Computed values

According to PET-MAD-S 1.6 (machine-learned potential), hexagonal ZrNbAlC (P6̄m2) (remark: without LO-TO splitting) has a highest zone-center phonon frequency of 614 cm⁻¹.
At the PBEsol+U level, BaFeSeO6 (P312) (remark: without LO-TO splitting) shows a highest zone-center phonon frequency of 691 cm⁻¹.
According to HSE12, rhombohedral AuBiTe₂ (R3̄m) (remark: without LO-TO splitting) has a highest zone-center phonon frequency of 122 cm⁻¹.
According to LDA, SiTe2 (I-42d) (remark: doubtful: it relaxed to a cell whose proportions differ from the given one's by over 8%; without LO-TO splitting) has a highest zone-center phonon frequency of 370 cm⁻¹.
According to SevenNet-0 (machine-learned potential), Mn3FeAl4 (P4/mmm) (+3% biaxial strain in the (110) plane, other dimensions held) (remark: without LO-TO splitting) has a highest zone-center phonon frequency of 255 cm⁻¹.
According to HSEsol, trigonal La₃As₂Sb (P3̄m1) (remark: without LO-TO splitting) has a highest zone-center phonon frequency of 184 cm⁻¹.
According to SevenNet-l3i5 (machine-learned potential), cubic Ag₃SO₄F (P4̄3m) (remark: without LO-TO splitting) has a highest zone-center phonon frequency of 951 cm⁻¹.
According to rigid-ion Morse (force field), rhombohedral Ba₃NiO₄ (R3̄c) (remark: without LO-TO splitting) has a highest zone-center phonon frequency of 634 cm⁻¹.